Computed values

tetragonal Hf4CuZn(110) slab (#123), 6.7 Å thick layer; r2SCAN meta-GGA; work function φ 4.16 eV
rhombohedral ordered Sn0.2Ge0.8S0.4Se0.6(11-20) slab (#160), 5.9 Å thick layer; DFT (PBEsol) (remark: doubtful: the cells may differ in a second way, such as a distortion that only some of them made, so their differences needn't come from the stated change); E_vac − E_VBM 4.70 eV
monoclinic YSc4In3N8 (#6), neutral N vacancy (V_N) (site 2 of 8), 32-site supercell, all Δμ = 0 relative to the elemental phases; HSE06 hybrid DFT (remark: doubtful: it includes the strain energy of another functional's geometry); energy of formation 3.54 eV
monoclinic Hf2TiC2(001) slab (#12), 5.9 Å thick layer; r2SCAN meta-GGA; work function φ 2.82 eV